Calculated properties

Compound & Space group & Case & Theory & Remark & Result \\
\hline
orthorhombic InBiSe$_{3}$ (001) & Pnma, no. 62 & film thickness 13.5 Å & HSE06 & - & E$_{vac}$ − E$_{CBM}$ 4.02 eV \\
orthorhombic WMo$_{5}$Ge$_{6}$Si$_{6}$ & Amm2, no. 38 & - & r²SCAN & - & mean bond length at the Mo site for 10-fold coordination 2.660 Å \\
LaScPd2 & P4/mmm & neutral La vacancy, 32-atom cell, from the pure elements & r²SCAN & - & formation energy E$_{f}$ 0.72 eV \\
orthorhombic Si$_{5}$Ge$_{3}$Sn$_{2}$ & Imm2, no. 44 & V$_{\mathrm{Sn}}^{×}$ defect (next to 2 Ge and 2 Si), 30-atom simulation cell & HSE06 & - & theoretical ε(lowest unoccupied) − ε(highest occupied) 0.000 eV \\
trigonal Al$_{3}$Cu$_{2}$Ta$_{3}$ (11-20) & P3m1, no. 156 & film thickness 8.7 Å & HISS & - & theoretical bandgap 0.00 eV \\
monoclinic BiInAu & C2/m, no. 12 & Sn$_{\mathrm{Bi}}$ defect, sublattice concentration 1/8 & r2SCAN-L & - & near-Fermi-level density of states (DOS, window half-width ≈ 0.4 eV) 0.387 states/eV per atom \\
tetragonal HgCd$_{2}$S$_{2}$Te (100) & I-4m2, no. 119 & film thickness 10.8 Å & HSE06 & - & mean distance to the closest neighbouring atom 2.565 Å; extent of the slab's atomic coordinates along the surface normal 9.462 Å; shortest interatomic distance d$_{min}$ 2.478 Å \\
tetragonal Al$_{5}$RhZr & P4/mmm, no. 123 & Rh$_{\mathrm{Zr}}^{×}$ defect, 28-atom simulation cell & r2SCAN+SOC & - & near-Fermi-level density of states (DOS, window half-width ≈ 0.4 eV) 0.284 states/eV per atom \\
monoclinic Al$_{5}$P$_{4}$As & Cm, no. 8 & - & HSE06 & - & unit-cell parameter a 12.93 Å; cell length b 3.901 Å; unit cell dimension c 9.553 Å \\
tetragonal SnGa$_{3}$Os$_{8}$W$_{4}$ & I4/mmm, no. 139 & - & r²SCAN & doubtful: it includes the strain energy of another functional's geometry & mixing energy relative to WOs$_{2}$Ga and WOs$_{2}$Sn in the P4/mmm structure 30.42 meV/atom \\
trigonal Pt$_{3}$Ti$_{2}$S$_{5}$Se$_{5}$ & P3m1, no. 156 & V$_{\mathrm{S}}^{×}$ defect (site 3 of 5), 45-atom simulation cell & r2SCAN+D3(BJ) & - & mean outward relaxation of the nearest neighbours around the defect -0.040 Å; maximum host-atom displacement 0.122 Å \\
Cu2CdGeS2Te2 & Fmm2 & - & LC-ωPBE+SOC & - & theoretical max. energy gap near E$_{F}$ 5.425 eV; theoretical ε(lowest unoccupied) − ε(highest occupied) 5.425 eV \\
triclinic Li$_{2}$Cs$_{2}$SiO$_{4}$ & P-1, no. 2 & - & r²SCAN & - & heat of formation -2.41 eV/atom \\
tetragonal CuPd$_{7}$P$_{2}$ (100) & I4/mmm, no. 139 & film thickness 3.9 Å & HSE06 & doubtful & near-Fermi-level density of states (DOS, window half-width ≈ 0.2 eV) 0.159 states/eV per atom \\
chalcopyrite CdSnP2 & I-42d & Mg substituting for Sn, 1 in 8 & r2SCAN+D3(BJ)-ATM & - & substitution energy 0.83 eV \\
cubic MgBa$_{2}$SeO$_{6}$ (110) & Fm-3m, no. 225 & film thickness 5.6 Å & HSE06 & - & E$_{vac}$ − E$_{CBM}$ 3.18 eV \\